Calculated properties

Crystal & Space group & Method & Bulk modulus B [GPa] \\
\hline
Ti5CuSb3 & P63/mcm & r2SCAN+rVV10 & 133 \\
Hf$_3$Te$_2$ & I4/mmm & r2SCAN+rVV10 & 56 \\
ordered Mg$_{0.5}$Hg$_{0.5}$Te & I$\bar{4}$2d & DFT (r2SCAN) & 39 \\
Ac$_7$Rh$_5$ & C2/m & DFT (r2SCAN) & 54 \\
CaNi$_4$Zn & Cmmm & r2SCAN+rVV10 & 132 \\
TaRu$_5$ & P$\bar{6}$2m & DFT (r2SCAN) & 307 \\
Sc7W12MoO48 & P1 & DFT (r2SCAN) & 37 \\
Er$_2$GeS & R$\bar{3}$m & DFT (r2SCAN) & 78 \\